Simulation summary

Task: estimate the strained cells' levels (r2SCAN, without spin-orbit coupling) result for TlCuO (I-4m2) (temperature: 600, bands: hse06, carriers: holes, doping: 19).
Answer: DP constant for holes 1.3 eV

Q: What does r2SCAN+rVV10 give for LiTaIrGa (F-43m, cubic)?
A: The bulk modulus is 198 GPa.

Task: estimate the r2SCAN meta-GGA result for Hf7C5Cl4 (P-3m1).
Answer: bandwidth of hyperbolic dispersion 0.40 eV, CIE 1976 a,b chroma 8, L* 59, a* 1, b* 8 and lowest principal plasma energy 0.20 eV

Task: estimate the r2SCAN meta-GGA result for Zr<sub>4</sub>Ni<sub>2</sub>N (Fd-3m, cubic).
Answer: density 7.29 g/cc, cohesive energy 6.11 eV per atom and density of states at the Fermi level 0.63 per eV per atom